RhBaRbF6 (space group No. 216) by PBEsol => formation enthalpy -2.7 eV per atom